compound & space group & case & method & remark & result \\
\hline
Al & Fm-3m & F-N pair (F off-centre on a vacant Al site and interstitial N), 108-site supercell, 2.74 Å apart, sharing 1 host neighbour, F beside 3 Al, N beside 4 Al & RPBE on rescaled r2SCAN geometries & not checked against measurements; takes r2SCAN's k-mesh correction, which is too large for this functional; may include binding to the vacancy beside F; the interaction reaches far, so further shells and periodic images may matter & E_bind (> 0 attractive, < 0 repulsive) 0.317 eV \\
Ir & Fm-3m & substitutional-interstitial Al-C pair (Al on the Ir site), 108-site cell, d_pair = 4.33 Å, 1 host neighbor in common, CN(C–Ir) = 6 & PBEsol on rescaled r2SCAN geometries & not checked against measurements; the interaction reaches far, so further shells and periodic images may matter & E_bind (> 0 attractive, < 0 repulsive) 0.067 eV \\
one Al atom on free-standing 1L 1H-MoS2 with a 21.8°-misoriented 5-7 tilt boundary with Mo-Mo bonds & - & - & HSE06+rVV10 on r2SCAN+rVV10 geometries & the same calculation in r2SCAN+rVV10 missed its lab check & maximum binding energy over all sites, relative to the free atom (positive = bound) 4.40 eV; most favourable site energy, adatom on the perfect sheet taken as zero -2.72 eV \\
one Pt atom on free-standing monolayer 1H-MoS2 with Re in place of one Mo & - & - & rev-vdW-DF2 on r2SCAN+rVV10 geometries & the same calculation in r2SCAN+rVV10 missed its lab check; a lower state that displaces an atom of the sheet isn't counted & maximum binding energy over all sites, relative to the free atom (positive = bound) 3.14 eV; most favourable site energy, adatom on the perfect sheet taken as zero -0.06 eV \\
one Hf atom on a free-standing octahedral (1T) SnS2 monolayer missing one S atom from the upper face and a nearest S atom from the lower face & - & - & RPBE on r2SCAN+rVV10 geometries & the same calculation in r2SCAN+rVV10 missed its lab check; a lower state that displaces an atom of the sheet isn't counted & maximum binding energy over all sites, relative to the free atom (positive = bound) 6.73 eV; most favourable site energy, adatom on the perfect sheet taken as zero -0.74 eV \\
one Cu atom on free-standing monolayer 1T-SnS2 with two S vacancies, one in each face and as close as they can be & - & - & HSE06+rVV10 on r2SCAN+rVV10 geometries & the same calculation in r2SCAN+rVV10 missed its lab check & maximum binding energy over all sites, relative to the free atom (positive = bound) 2.87 eV; saddle-point energy for permeation relative to the free atom -1.99 eV; most favourable site energy, adatom on the perfect sheet taken as zero -0.33 eV; saddle-point energy for permeation through the sheet, relative to an adatom on the pristine sheet 0.55 eV \\
one Na atom on free-standing pristine monolayer 1T-PtSe2 & - & - & RPBE on r2SCAN+rVV10 geometries & the same calculation in r2SCAN+rVV10 missed its lab check & maximum binding energy over all sites, relative to the free atom (positive = bound) 1.22 eV; saddle-point energy for permeation relative to the free atom 2.53 eV \\
one Ta atom on freestanding single-layer h-BN with an isolated B monovacancy & - & - & r2SCAN+rVV10 & this method missed its lab check & maximum binding energy over all sites, relative to the free atom (positive = bound) 11.85 eV; saddle-point energy for permeation relative to the free atom -10.63 eV; energy at the most stable site relative to bulk Ta -3.55 eV; energy of the penetration transition state referenced to bulk Ta -2.33 eV; most favourable site energy, adatom on the perfect sheet taken as zero -11.05 eV; saddle-point energy for permeation through the sheet, relative to an adatom on the pristine sheet -9.83 eV \\
one Ag adatom on free-standing 1L 1H-MoS2 with one substitutional Re (Re_Mo) & - & - & r2SCAN+rVV10 & this method missed its lab check & maximum binding energy over all sites, relative to the free atom (positive = bound) 0.97 eV; saddle-point energy for permeation relative to the free atom 4.32 eV; energy at the most stable site relative to bulk Ag 2.19 eV; energy of the penetration transition state referenced to bulk Ag 7.49 eV; most favourable site energy, adatom on the perfect sheet taken as zero -0.11 eV; saddle-point energy for permeation through the sheet, relative to an adatom on the pristine sheet 5.19 eV \\
single Pt atom on Se-deficient freestanding monolayer 1T-HfSe2, one Se atom removed from the top surface & - & - & HSE06+rVV10 on r2SCAN+rVV10 geometries & the same calculation in r2SCAN+rVV10 missed its lab check & maximum binding energy over all sites, relative to the free atom (positive = bound) 7.32 eV; saddle-point energy for permeation relative to the free atom -5.24 eV; most favourable site energy, adatom on the perfect sheet taken as zero -2.99 eV; saddle-point energy for permeation through the sheet, relative to an adatom on the pristine sheet -0.91 eV \\
isolated Sn atom on defective free-standing ML 1H-MoSe2 (one V_Se, upper Se sublayer) & - & - & HSE06+rVV10 on r2SCAN+rVV10 geometries & the same calculation in r2SCAN+rVV10 missed its lab check & maximum binding energy over all sites, relative to the free atom (positive = bound) 3.95 eV; saddle-point energy for permeation relative to the free atom 2.14 eV; most favourable site energy, adatom on the perfect sheet taken as zero -2.84 eV; saddle-point energy for permeation through the sheet, relative to an adatom on the pristine sheet 3.25 eV \\
Ir adatom on free-standing 1L 1H-MoS2 with one top-face S atom exchanged for O & - & - & r2SCAN+rVV10 & this method missed its lab check; a lower state that displaces an atom of the sheet isn't counted & maximum binding energy over all sites, relative to the free atom (positive = bound) 3.21 eV; energy at the most stable site relative to bulk Ir 4.37 eV; most favourable site energy, adatom on the perfect sheet taken as zero -0.01 eV \\